GaMe3 adsorbed on β-Si3N4(0001) with 6.0 Cl and 6.0 NH per nm², coverage 0.67 per nm², reacted: split into GaC2H6Cl (with Cl from the surface, unbound) and CH3 (on Si), 1 Ga-C bond opened by r2SCAN+rVV10 (remark: not checked against measurements; other products may be lower) -> reactive adsorption energy from the gas (negative if exothermic) -1.01 eV
α-cristobalite SiO2(101) with 4.9 single silanols per nm², band of the O-H stretch of weakly hydrogen-bonded OH bonded to Si (the higher in wavenumber of 2 such; 2 modes per cell) at the reacting site before the step O-SiMe3* + SiCl4 → O-SiCl3* + SiMe3Cl (earlier: SiMe3(NMe2) binds at O-H and loses NMe2 as HNMe2), 1.6 nm² cell by HSE06-D3(BJ) (remark: such values missed their lab check in r2SCAN+rVV10) -> harmonic wavenumber (intensity-weighted mean) 3824 cm-1
boron interstitial in the subsurface region of ScSi(010) (Sc-terminated), b > a > c, B at 1.7 atoms nm⁻², most stable shallow subsurface site (≤ 2.15 Å) by rev-vdW-DF2 (remark: run without spin, though it may be magnetic; metastable, as a structure with a displaced host atom lies over 1 eV lower) -> height of B above the clean surface's top atoms -0.83 Å, distance from B to the nearest Si 1.92 Å, distance from B to the nearest Sc 2.20 Å, Bader charge of B -1.98 e
Ge(110), with one H on each top Ge atom, etch step (*Ge)(*GeH)GeI2 + I(g) → (*GeH)GeI3 + *Ge• (I• breaking the Ge-Ge back bond; once the site has reacted with 1 HI), 1.36 nm² cell by r2SCAN+rVV10 (remark: without the halogen atom's spin-orbit coupling) -> zero-point correction to the reaction energy (from the separated reactants to the product) 0.02 eV
InP in F-43m, Cu on In's site at the P core of the 90° Shockley partial, Burgers vector 1/6⟨112⟩, line along ⟨110⟩, glide plane (111), core structure: glide set, with the double-period reconstruction, one defect per 16.7 Å of line by HSE06 on r2SCAN geometries (remark: the same calculation in r2SCAN missed its lab check in Si; includes the potential of a charged line, which depends on the cell) -> binding energy to the dislocation (positive if they attract, Fermi level 0.55 eV above the valence band) 0.87 eV, binding energy to the dislocation (positive if they attract, Fermi level 1.35 eV above the valence band) 0.98 eV
amorphous HfO2 with 6.7 OH per nm², band of the rock of CH3 bonded to Si (the highest in wavenumber of 3 such; 3 modes per cell) at the reacting site after the step O-H* + SiMe3(NMe2) → O-SiMe3* + HNMe2, 1.2 nm² cell by GGA-PBEsol (remark: not checked against measurements; one small patch, and a learned potential made the glass; the product may have lower forms; rough, from few k-points) -> infrared intensity (per cell, summed over both in-plane directions) 210 km/mol
(0001) facet of LaF$_3$, reaction La(tfac)3* → La vacancy + La(tfac)3(g) (tfac = trifluoroacetylacetonate) at a top La atom (originally bonded to 9 F), 1.33 nm² supercell by HSE06-D3(BJ)//r2SCAN+rVV10 (remark: not checked against measurements; a state may be metastable) -> desorption energy of the etch product 4.62 eV
h-BN in P6$_3$/mmc, defect pair of a Be substitutional on B and a Be substitutional on B, at the measured lattice, charge -1, spin 1/2, about C2 symmetry, nucleus: N with 2 B at 1.41 Å and 1 Be at 1.56 Å, 2.59 Å from the atom with the most spin, mean of 2 alike by HSE -> principal ¹⁴N hyperfine value (smallest in size) 3.46 MHz, principal ¹⁴N hyperfine value (middle in size) 3.63 MHz, principal ¹⁴N hyperfine value (largest in size) 11.5 MHz, core-polarization part of the isotropic ¹⁴N hyperfine coupling -2.41 MHz
amorphous In-Ga oxide (In:Ga = 3:1), O atom (bonded to 3 In and 1 Ga; to 2 In and 1 Ga without the defect; 3.86 Å from the defect) at interstitial H (charge -1; as a hydroxyl; nearest metals In at 2.6 Å, In at 2.6 Å, In at 2.7 Å, In at 2.7 Å and In at 3.1 Å) by r²SCAN (remark: such values missed their lab check; a learned potential made the glass; metals trap two of the electrons, and in HSE06 such forms are almost never as stable as charge +1; includes a lasting rearrangement of the glass) -> quadrupole coupling C_Q of ¹⁷O 3.60 MHz, field-gradient asymmetry η 0.74
zinc-blende GaAs in F-43m, interstitial N, charge +1, Cs symmetry, local vibrational mode: the 2nd highest of 3 by RPBE at r2SCAN's lattice (remark: the structure may be metastable in r2SCAN) -> harmonic wavenumber (64-site cell, one k-point) 610 cm-1
amorphous In-Ga oxide (In:Ga = 1:2), O atom (neighbours Ga at 1.86 Å (which has 4 O), Ga at 1.89 Å (4 O), In at 2.17 Å (6 O)), defect-free, quenched sample 7 by r2SCAN ΔSCF (remark: not checked against measurements; a learned potential made the glass) -> core-level O 1s binding-energy shift (relative to its element's mean in the defect-free film) 0.08 eV
α-Al$_2$O$_3$ in R$\bar{3}$c, defect pair of a Zr substitutional on Al and an interstitial H atom, charge +1, spin 1/2, about C1 symmetry, nucleus: Al with 6 O at 1.83 to 2.04 Å, 3.36 Å from the atom with the most spin by DD-PBE0 on HSE06 geometries (remark: this charge is never the stable one; the isotropic part lacks core polarization) -> isotropic ²⁷Al hyperfine coupling a 7.79 MHz, axial ²⁷Al hyperfine coupling b (A∥ = a + 2b) 1.40 MHz
Al(CH$_3$)$_3$ adsorbate on the Al termination of Al$_3$Ta(110) with an existing CH$_3$ adlayer (8.6 CH$_3$ nm⁻²), supercell area of 1.4 nm² by r2SCAN+rVV10//rev-vdW-DF2 (remark: the same calculation in rev-vdW-DF2 missed its lab check on clean surfaces; an adsorbed state may be short-lived; it may split as it lands; the layer has a lower arrangement that the search missed; it binds differently on the clean surface) -> change in adsorption energy from the clean surface (positive if weaker) 0.84 eV
AlN(10-10), with one OH on each top Al and one H on each top N, band of the O-H stretch of weakly hydrogen-bonded OH bonded to Al and Mo (one mode per cell) at the reacting site after the step O-H* + MoO2Cl2 → O-MoO2Cl* + HCl, 0.9 nm² cell by GGA-PBEsol (remark: not checked against measurements; the product may have lower forms; rough, from few k-points) -> infrared intensity (per cell, summed over both in-plane directions) 230 km/mol
clean C54 TiSi$_2$(001) surface, C atom (bonded to O and Mo; one of 3 alike) of intact adsorbed Mo(CO)6, adsorbed at a surface density of 0.64 × 10¹⁴ per cm² by r2SCAN+rVV10 (remark: the thin slab distorts; the surface is metastable, as it has a lower form; at best metastable, as a reacted form is lower) -> bond length C-O 1.15 Å, bond length C-Mo 2.02 Å, height above the adsorbate-free surface's top heavy atom 3.7 Å
the reaction Ni(tmeda)Cl2* + Al(CH3)2Cl* → Ni(tmeda)Cl* + Al(CH3)2Cl2* on Al-terminated Ni2Al3(10-11), tmeda: tetramethylethylenediamine by harmonic transition-state theory on r2SCAN+rVV10//rev-vdW-DF2 (remark: the same calculation in rev-vdW-DF2 missed its lab check on barriers; only an estimate, as no saddle converged; further bonds break past the saddle) -> log10 of the forward rate constant in s⁻¹ (200 °C, per site at unit coverages) 8.2, log10 of the forward rate constant in s⁻¹ (300 °C, per site at unit coverages) 8.9, log10 of the forward rate constant in s⁻¹ (400 °C, per site at unit coverages) 9.5, log10 of the backward rate constant in s⁻¹ (300 °C, per site at unit coverages) 5.4